With r²SCAN, we obtain for Ti6Mn3TlIn2 (space group Cmmm) a mean bond length at the Tl site for 12-fold coordination of 3.005 Å.